DFT results

| Crystal | Space group | System | Theory | Remark | Result |
|---|---|---|---|---|---|
| TiRuO<sub>4</sub> | No. 14 | - | TM | doubtful: it includes the strain energy of another functional's geometry | E<sub>f</sub> -2.04 eV/atom |
| (100) In<sub>5</sub>P<sub>2</sub>As<sub>3</sub> surface | No. 5 | t<sub>film</sub> = 9.5 Å | r²SCAN+SOC | doubtful: it includes the strain energy of another functional's geometry | specific surface energy 0.90 J/m^2 |
| La<sub>2</sub>Pt<sub>4</sub>AlGe<sub>3</sub> | No. 115 | - | PBEsol | - | density of electronic states g(E) within roughly 0.4 eV on either side of the Fermi level 0.564 states/eV per atom |
| IrNiGe2Si2 | R-3m | Bi substituting for Ge, 1 in 8 | HSE06 | - | density of electronic states g(E) within roughly 0.4 eV on either side of the Fermi level 0.213 states/eV per atom |
| Zr2WGe2 | P4/mbm | - | BLYP | - | density of electronic states g(E) within roughly 0.2 eV on either side of the Fermi level 0.325 states/eV per atom |
| (110) RuPtNiAl<sub>3</sub> surface | No. 99 | t<sub>film</sub> = 6.4 Å | PBEsol | doubtful | density of electronic states g(E) within roughly 0.2 eV on either side of the Fermi level 0.337 states/eV per atom |
| Zr<sub>2</sub>V<sub>3</sub>Al | No. 166 | - | r²SCAN+SOC | - | density of electronic states g(E) within roughly 0.4 eV on either side of the Fermi level 1.483 states/eV per atom |
| (100) CaIrNiP<sub>2</sub> surface | No. 119 | t<sub>film</sub> = 7.9 Å | HSE06 | doubtful: it includes the strain energy of another functional's geometry | specific surface energy 0.96 J/m^2 |
| (110) Ni<sub>5</sub>As surface | No. 12 | t<sub>film</sub> = 12.2 Å | LDA (VWN) | - | density of electronic states g(E) within roughly 0.2 eV on either side of the Fermi level 1.397 states/eV per atom |
| Co2Pt2Ni3 | C2/m | (100) surface, 4.0 Å film | BEEF-vdW | - | calculated band gap E<sub>g</sub> 0.00 eV |
| Ti<sub>5</sub>Ru<sub>2</sub>C<sub>3</sub> | No. 166 | - | r2SCAN | - | a-axis length 3.010 Å; unit-cell parameter c 46.34 Å |
| ZnIn<sub>2</sub> | No. 225 | - | HSE06 | doubtful | density of electronic states g(E) within roughly 0.4 eV on either side of the Fermi level 0.270 states/eV per atom |
| thortveitite (scandium disilicate) | No. 12 | silicon-site selenium (Se<sub>Si</sub>), sublattice concentration 1/8 | r2SCAN | - | energy of substitution 8.89 eV |
| RuIrCu<sub>2</sub>Al<sub>8</sub> | No. 89 | copper-site zinc (Zn<sub>Cu</sub>) (next to 8 Al and 2 Ru), sublattice concentration 1/8 | HSE06 | - | density of electronic states g(E) within roughly 0.4 eV on either side of the Fermi level 0.368 states/eV per atom |
| K<sub>3</sub>RbNa<sub>2</sub>Ir<sub>2</sub>Br<sub>12</sub> | No. 8 | - | PBEsol | - | mean atomic volume 32.2 Å³ per atom |
| Mg<sub>2</sub>Pd<sub>3</sub>Sn | No. 164 | - | PET-MAD-S 1.6 (machine-learned potential) | - | mean atomic volume 16.4 Å³ per atom |